| Crystal | Case | Method | Remark | Result |
|---|---|---|---|---|
| Cl-terminated Si(100)-(2×1) (one Cl per dimer atom) | etch step (*Si)2(*SiCl)Si• + HCl(g) → (*Si)2(*SiCl)SiCl + H(g) (the dangling bond taking Cl from HCl), simulation box with 1.18 nm² in-plane area | RPBE//r2SCAN+rVV10 | not checked against measurements | overall reaction energy (isolated reactants to isolated products) 0.72 eV |
| clean Mo(110) | reaction SiH3(NiPr2) → SiH2(NiPr2)* + H* (SiH3(NiPr2) = (diisopropylamino)silane), 1.12 nm² of surface per supercell | r2SCAN+rVV10 | not checked against measurements | ΔEr for forming the adsorbed products from the non-interacting reactants -3.75 eV |
| clean Ru(101̄0) | etch step HCl(g) → Cl (on 2 Ru) + H (on 3 Ru) (HCl breaking its H-Cl bond), periodic surface cell, 0.92 nm² in area | r2SCAN+rVV10 | not checked against measurements; its electronic state is in doubt; r2SCAN+rVV10's magnetism here may be an artefact | reaction energy from the separated reactants to the product -2.45 eV |
| the reaction HCHO* → HCO* + H* on Co/Si-terminated CoSi2(110) | - | optB88-vdW//rev-vdW-DF2 | not checked against measurements | ΔE of reaction with adsorbates at infinite separation 0.67 eV |